Simulation summary

formula, functional, remark, "log10 of the forward rate constant in s⁻¹ at 200 °C, per site at unit coverages", "log10 of the forward rate constant in s⁻¹ at 300 °C, per site at unit coverages", "log10 of the forward rate constant in s⁻¹ at 400 °C, per site at unit coverages"
the reaction Al(N(CH3)2)3* + RuCl4* → Al(N(CH3)2)3Cl* + RuCl3* on Al-terminated RuAl(100), harmonic transition-state theory on RPBE//rev-vdW-DF2, "the barrier may be too low, as DFT didn't follow the whole path; a lower minimum lies just before the saddle; only an estimate, as no saddle converged", 8.8, 9.6, 10.2